Calculated properties

Calculations on Co4RhIr5 (Amm2) with PET-OMat-S (machine-learned potential) yield a Hill shear modulus of 156.9 GPa, a modulus of elasticity (Hill average) of 385.2 GPa, a max. Γ phonon freq. (computed cell) of 245.1 cm^-1, a Rh3Co2–Ir3Co2 mixing energy (I4/mmm endmembers as reference) of -4.187 meV atom⁻¹, an isotropic Poisson ratio (VRH) of 0.228 and a longitudinal wave speed cL in a polycrystal of 5.175 km s⁻¹.
With PET-MAD-S 1.6 (machine-learned potential), we obtain for ordered Sn0.5Ge0.2Si0.3 (R3m) a Hill shear modulus of 24.74 GPa, a modulus of elasticity (Hill average) of 64.04 GPa, a C11 of 82.69 GPa, a C12 of 33.81 GPa, a C13 of 32.48 GPa and a C33 of 105.8 GPa.
Calculations on ordered ZrPtGa0.5Al0.5 (P-6m2) with MACE-MPA-0 (machine-learned potential) yield a Hill shear modulus of 48.69 GPa, a modulus of elasticity (Hill average) of 130.4 GPa, a C11 of 254.7 GPa, a C12 of 140.4 GPa, a C13 of 94.10 GPa and a C33 of 137.7 GPa.
Calculations on InAlPBi (P-4m2) with DFT-PBEsol yield a Hill shear modulus of 22.59 GPa, a modulus of elasticity (Hill average) of 59.33 GPa, a C11 of 85.26 GPa, a C12 of 32.62 GPa, a C13 of 41.43 GPa and a C33 of 75.38 GPa.
Calculations on Al5CuAg4 (P-6m2) with MACE-MPA-0 (machine-learned potential) yield a Hill shear modulus of 27.91 GPa, a modulus of elasticity (Hill average) of 75.00 GPa, a C11 of 108.2 GPa, a C12 of 56.94 GPa, a C13 of 62.14 GPa and a C33 of 152.5 GPa.
Calculations on ordered Hg0.5Zn0.5Se (Pmc2_1) with PET-OMat-S (machine-learned potential) yield a Hill shear modulus of 18.86 GPa, a modulus of elasticity (Hill average) of 49.99 GPa, an isotropic Poisson ratio (VRH) of 0.326, a longitudinal wave speed cL in a polycrystal of 3.345 km s⁻¹, a transverse sound velocity vt of the polycrystalline aggregate of 1.701 km s⁻¹ and an elastic Debye temperature θD of 189.2 K.
Calculations on ordered Sn0.25Ge0.25Si0.5O2 (P2/m) with PET-OMAD-S+D3(BJ) (machine-learned potential) yield a Hill shear modulus of 145.2 GPa, a modulus of elasticity (Hill average) of 366.2 GPa, an isotropic Poisson ratio (VRH) of 0.261, a longitudinal wave speed cL in a polycrystal of 8.889 km s⁻¹, a transverse sound velocity vt of the polycrystalline aggregate of 5.054 km s⁻¹ and an elastic Debye temperature θD of 800.0 K.
Calculations on TaNi (P21/m) with PET-OMat-S (machine-learned potential) yield a Hill shear modulus of 63.63 GPa, a modulus of elasticity (Hill average) of 172.7 GPa, an isotropic Poisson ratio (VRH) of 0.357, a longitudinal wave speed cL in a polycrystal of 4.543 km s⁻¹, a transverse sound velocity vt of the polycrystalline aggregate of 2.143 km s⁻¹ and an elastic Debye temperature θD of 295.4 K.
Calculations on NaAg2InCl6 (R3) with DFT-PBEsol yield a Hill shear modulus of 7.81 GPa, a modulus of elasticity (Hill average) of 21.76 GPa, a C11 of 49.20 GPa, a C12 of 33.67 GPa and a C13 of 26.56 GPa.
With PET-OMat-S+D3(BJ) (machine-learned potential), we obtain for Al2InS3 (C2/m) a Hill shear modulus of 15.47 GPa, a modulus of elasticity (Hill average) of 38.76 GPa and an isotropic Poisson ratio (VRH) of 0.253.
With DFT (r2SCAN), we obtain for ordered Cs0.5Rb0.5InCl3 (Cm) a Hill shear modulus of 4.13 GPa, a modulus of elasticity (Hill average) of 10.63 GPa, an isotropic Poisson ratio (VRH) of 0.285, a longitudinal wave speed cL in a polycrystal of 2.161 km s⁻¹ and a transverse sound velocity vt of the polycrystalline aggregate of 1.184 km s⁻¹.
With GFN1-xTB (tight binding), we obtain for Si3Ge2Sn (I-4m2) a Hill shear modulus of 33.42 GPa, a modulus of elasticity (Hill average) of 87.68 GPa, a C11 of 131.1 GPa, a C12 of 41.18 GPa, a C13 of 60.55 GPa and a C33 of 111.7 GPa.